Computed values

[r2SCAN] tetragonal Sr2PdIn2Sn4 in I4/mmm, Ba(Sr), 1 in every 8 substituted: substitutional energy = -0.24 eV
[r2SCAN+rVV10] rhombohedral Sb2Se2Te in R-3m, Ni(Sb), 1 in every 26 substituted: substitutional energy = 0.57 eV
[vdW-DF2] orthorhombic CuGe3As4 in Pmn21, Sb(As) (site 1 of 3), 1 in every 16 substituted (remark: doubtful: it includes the strain energy of another functional's geometry): substitutional energy = 0.19 eV
[r2SCAN] As2Se3, Br(Se) (3-fold site) in a sheet, 1 in every 27 substituted (remark: doubtful: the cells may differ in a second way, such as a distortion that only some of them made, so their differences needn't come from the stated change): substitutional energy = -0.31 eV
[r2SCAN] trigonal Sn5Ge5Si2 in P3m1, Al(Ge) (site 1 of 5), 1 in every 15 substituted (remark: doubtful): substitutional energy = 0.28 eV
[LDA] trigonal GeSb4Se4 in P-3m1, As(Ge), 1 in every 4 substituted (remark: doubtful: it includes the strain energy of another functional's geometry): substitutional energy = 0.97 eV
[HSE06] tetragonal Sr2PtNSb in P4/mmm, Sn(Sb), 1 in every 6 substituted: substitutional energy = 1.10 eV
[r2SCAN+D3(BJ)] trigonal Hf4TaSe10 in P-3m1, Cl(Se) (site 1 of 5), 1 in every 40 substituted: substitutional energy = -0.37 eV